Simulation summary

compound, space group, system, method, remark, result
ordered Cd₀.₅Zn₀.₅Te, "C2, no. 5", "Ag replacing Cd (site 2 of 3), site fraction 1/9", r2SCAN, -, cell parameter a 6.282 angstrom; b-axis length 19.11 angstrom; c 6.304 angstrom; mean dopant–neighbour distance over the 4 closest atoms 2.760 angstrom; relative change in volume per atom -0.726 %
Au₃V(110) surface, "P4/nmm, no. 129", slab thickness = 8.8 Å, r2SCAN, doubtful: the cell isn't fully relaxed, DOS near E_F (about ±0.2 eV) 0.459 states/eV per atom; spin polarization near E_F 26.93 %; highest spin moment of any atom 1.954 μB
InSe2, C2/m, "sheet, 3 layers", rVV10, -, EA 5.60 eV
TaSrNO₂, "I4cm, no. 108", "La replacing Sr, site fraction 1/8", PBEsol, -, substitutional energy -0.65 eV
Fe₂ThGe₂(101) surface, "I4/mmm, no. 139", slab thickness = 7.5 Å, HSE06, -, calculated band gap 0.00 eV
InZr₂(001) surface, "C2/m, no. 12", slab thickness = 20.7 Å, SOGGA, -, DOS near E_F (about ±0.2 eV) 0.975 states/eV per atom
Pt₃VS₄Se₄, "Pm, no. 6", -, HSE06+D3, -, highest spin moment of any atom 1.288 μB
ordered Al₀.₅In₀.₅As₀.₂₅Sb₀.₇₅, "C2, no. 5", -, PBEsol, -, K_0 52 GPa
HfIn₂SiO₇, "Cm, no. 8", -, mBEEF, doubtful: it includes the strain energy of another functional's geometry, heat of formation -2.66 eV per atom
AlPtO₄, "Pmmm, no. 47", -, TPSS, -, volume per atom 10.2 Å³/atom
AgNa₂Cl₃, "I4/mmm, no. 139", "neutral missing Na atom, 30-atom supercell, elemental reference states", r2SCAN, -, energy of formation 3.99 eV
Ta₂Sr₃O₈, "R3̄m, no. 166", -, GW (G0W0 from HSE06), -, median optical transition energy 11.09 eV
In8Bi4SeS3, C222, -, r²SCAN+rVV10, doubtful: it includes the strain energy of another functional's geometry, mixing energy relative to In₂BiSe and In₂BiS in the I41/amd structure 1.485 meV/atom
ZnNiCoTi, "F4̄3m, no. 216", "Pt replacing Co, site fraction 1/8", HSEsol, -, DOS near E_F (about ±0.4 eV) 0.576 states/eV per atom
Hf₅ScN₅, "P1̄, no. 2", "neutral missing Hf atom (site 3 of 3), 33-site supercell", r2SCAN, -, average displacement of first-nearest-neighbor atoms away from the defect site 0.113 angstrom; greatest distance moved by any host atom 0.142 angstrom
SC16 GaAs, Pa-3, "Sb substituting for Ga, 1 in 32", MACE-MPA-0 (machine-learned potential), -, substitutional energy 0.67 eV